near-interface V_O, SiO2 on Si-strained Si0.75Ge0.25(110), 2.6 Å into the amorphous SiO2 from interface 2, at a site bonded to 2 Si; HISS (remark: one site in one model; one charge is only metastable; its rebonding leaves an atom further out short of a bond; the same calculation in HSE06 missed its lab check); Et − Ev (+2/0), Si0.75Ge0.25 -0.52 eV
Ge vacancy near the interface of HfO2/SiO2 on Si0.75Ge0.25(001) pseudomorphically strained to Si, 4.5 Å into the Si0.75Ge0.25 from interface 4, the lower (001) face of Si0.75Ge0.25 against SiO2, at a site bonded to 1 Ge + 3 Si; HSE06 (remark: one site in one model; a nearby site is lower; a lower state of another sort isn't counted; not converged with the cell's size; this method missed its lab check); Et − Ev (+1/0), Si0.75Ge0.25 0.12 eV; CTL (+1/0) depth below the Si0.75Ge0.25 CBM 0.80 eV; +1/0 CTL referenced to the VBM of amorphous HfO2 3.61 eV; (+1/0) charge transition level below the CBM of amorphous HfO2 1.95 eV; +1/0 CTL referenced to the VBM of amorphous SiO2 4.17 eV; (+1/0) charge transition level below the CBM of amorphous SiO2 3.30 eV
N on Si's site near the interface of pseudomorphic Si0.75Ge0.25 on Si(001), 3.1 Å into the Si0.75Ge0.25 from interface 1; TASK (remark: one site in one model; the same calculation in HSE06 missed its lab check); Et − Ev (0/-1), Si0.75Ge0.25 0.51 eV